{"compound": "gaseous NiF(iPr-amd)", "system": "name: (N,N'-diisopropylacetamidinato)fluoronickel", "method": "r2SCAN-D4//ωB97X-D3(BJ)", "remark": "not checked against measurements; the double hybrid and the other functionals disagree", "electron affinity at the fixed neutral geometry [eV]": 0.90}
{"compound": "gaseous Co(vtms)(CO)2(NO)", "system": "name: dicarbonyl(nitrosyl)(vinyltrimethylsilane)cobalt", "method": "PBE0-D3(BJ)//ωB97X-D3(BJ)", "remark": "not checked against measurements; the double hybrid and the other functionals disagree", "electron affinity at the fixed neutral geometry [eV]": 0.58}
{"compound": "gaseous Ni(CO)2(N2)", "system": "name: dicarbonyl(dinitrogen)nickel", "method": "CCSD(T)//ωB97X-D3(BJ)", "remark": "not checked against measurements", "electron affinity at the fixed neutral geometry [eV]": 0.50, "EA (adiabatic) [eV]": 0.75, "first VDE of the corresponding monoanion [eV]": 0.74}